DFT results

## Pb$_{2}$PtF$_{8}$ (#12)
DFT-r2SCAN results
m$_{e}$*[010]: 0.37 m0
conduction-band effective mass along a: 0.91 m0

## Y3RhIn2Al3 (P-62m)
DFT-r2SCAN results
imaginary part of the interband dielectric function at 3 eV: 15
imaginary part of the interband dielectric function at 5 eV: 8.7

## LaRhPd4 (Cmmm)
DFT-r2SCAN results
imaginary part of the interband dielectric function at 3 eV: 14
imaginary part of the interband dielectric function at 5 eV: 7.7

## RbAg$_{4}$Cu$_{3}$F$_{12}$ (#204)
DFT-r2SCAN results
cell volume per atom: 15 Å³/atom